RPBE//rev-vdW-DF2 gives CH₃O on the Ru(0001) surface at a p-cymene precoverage of 0.6 molecules nm⁻² (1.59 nm² cell, cymene: p-cymene) (remark: the same calculation in rev-vdW-DF2 missed its lab check on clean surfaces; the clean surface's cell may differ in width) a ΔE_ads relative to the clean surface (positive = weaker adsorption) of 0.10 eV.